DFT results

Crystal  Space group  Case  Theory  a [Å]  Length of lattice vector c [Å]  Mean distance between the dopant and its 18 nearest neighbours [Å]  ΔV_atom/V_atom [%]
La2RuPt3P4  P-4m2  Sc substituting for La, 1 in 8  DFT-r2SCAN  4.232  9.733  3.238  -1.118